compound  space group  theory  result
monoclinic NiZnTe3O8  C2  r2SCAN+U  conduction-band effective mass at 14° from the a axis 2.0 m0; electron effective mass along the b axis 2.8 m0; electron effective mass along a direction 14° from the reciprocal axis c* 8.0 m0
SnP2Se3S3  R3  r2SCAN+rVV10  electron effective mass in the ab plane 0.27 m0; m_e*[001] 0.92 m0
monoclinic C4H4N8  P2_1/c  r2SCAN+rVV10  m_e* (2° from [10−1]) 0.85 m0; m_e* (16° from [101]) 3.7 m0; electron effective mass along the b axis 8.3 m0
tetragonal Bi2LuO4I  P4/mmm  DFT-r2SCAN  electron effective mass in the ab plane 0.19 m0; m_e*[001] 0.46 m0
triclinic C24H28N4O14  P1  r2SCAN+rVV10  electron effective mass along the a axis 2.3 m0
tetragonal Fe2Ba3O6  I4/mmm  r2SCAN+U  electron effective mass in the ab plane 1.0 m0; m_e*[001] 1.8 m0
orthorhombic Ca2RbIO6  Pnnm  DFT-r2SCAN  electron effective mass along the b axis 0.63 m0; electron effective mass along the a axis 0.70 m0; m_e*[001] 0.73 m0
BaCdSbH  P4/nmm  r2SCAN+rVV10  electron effective mass in the ab plane 0.14 m0; m_e*[001] 1.0 m0